180°-twisted SnS2 bilayer with AbC AcB stacking, ε_biaxial = -2%, registry given bottom first, anions in caps by r2SCAN+rVV10 (remark: not checked against measurements) => Ev relative to the top-surface vacuum level (maximum at k = 0.27 × ΓM from Γ) -6.913 eV, fraction of the VBM state localized on layer 1 from the bottom 53 %, fraction of the VBM state localized on layer 2 from the bottom 47 %, CBM at M vs. vacuum (top surface) -5.142 eV, layer-projected weight of the conduction band minimum (CBM) on layer 1 from the bottom 41 %, layer-projected weight of the conduction band minimum (CBM) on layer 2 from the bottom 59 %
InGaZnO4 with an amorphous structure, Ga atom (with a share of the trapped electrons; neighbours O at 1.89, 1.89 and 1.91 Å; nearest metal Zn at 2.40 Å; 2.42 Å from the defect) at an O vacancy holding one H (charge -1; as H on metal; the missing O was bonded to 2 Ga and 2 Zn; nearest metals Zn at 2.0 Å, Ga at 2.0 Å, Zn at 2.0 Å, Ga at 2.4 Å and Zn at 3.3 Å) by HSE06 ΔSCF on r2SCAN geometries (remark: not checked against measurements; a learned potential made the glass; metals trap two of the electrons, and in HSE06 such forms are almost never as stable as charge +1; without the cell's charged background, about 0.2 eV higher per unit of positive charge) => Ga 2p XPS binding energy shift vs. the mean over Ga atoms in the defect-free film -0.59 eV
Si32P4O74 model of phosphosilicate glass with one phosphorus atom per eight silicon atoms, one H2 molecule, min.-energy site, 1 cell, d(center–nearest atom) = 2.97 Å in pristine glass, min. contact d(H···O) = 2.61 Å by rev-vdW-DF2 on r2SCAN+rVV10 geometries (remark: not checked against measurements; the glass is a bond-switching model) => ΔE_sol (free gas → dissolved state, negative if exothermic) -0.12 eV
the aqueous equilibrium [RuF5(H2O)]⁻ + F⁻ ⇌ [RuF6]²⁻ + H2O by ωB97M-V/SMD//B3LYP-D4 with no outer waters (remark: this method missed its lab check; the method's mean absolute error on like measurements is 8.1 log units) => log10 of the association constant at 25 °C 13.7, ΔrG° at 25 °C -78.2 kJ mol⁻¹
a-In–Ga–Zn–O with cation ratio In:Ga:Zn = 5:1:6, O atom (bonded to 4 In; 2.90 Å from the defect) at interstitial H (charge -1; as H on metal; nearest metals In at 1.9 Å, In at 1.9 Å, In at 2.8 Å, Zn at 3.0 Å and Zn at 3.2 Å) by r²SCAN (remark: such values missed their lab check; a learned potential made the glass; usually not the lowest form at this charge) => ¹⁷O quadrupole coupling constant (C_Q) 2.46 MHz, η (EFG) 0.78
cubic In2O3, substitutional calcium impurity at the indium site, indium site of C2 point symmetry, defect with charge -1 e by HSE06 => smallest eigenvalue of the on-site force-constant matrix of Ca 9.0 eV/Å², Ca self-force constant in the principal direction of intermediate stiffness 11.7 eV/Å², on-site force constant of Ca along the stiffest direction 13.6 eV/Å²
a-In–Ga–Zn–O with cation ratio In:Ga:Zn = 1:3:2, Ga atom (bonded to 4 O; 3.77 Å from the defect) at an O vacancy holding one H (charge +1; as H on metal; the missing O was bonded to 1 In and 2 Ga; nearest metals Ga at 1.9 Å, Ga at 1.9 Å, In at 2.7 Å, Zn at 3.4 Å and In at 3.5 Å) by LAK on r2SCAN geometries (remark: such values missed their lab check; a learned potential made the glass) => ⁷¹Ga QCC (C_Q) 14.4 MHz
AlN(10-10), with one F on each top Al and one H on each top N, after adsorbing 4.3 HF per nm², periodic surface cell, 0.93 nm² in area by r2SCAN+rVV10 (remark: a rebuilt layer, which a real surface needn't reach) => modification-induced vacuum level shift, measured against the potential deep inside the slab -0.83 eV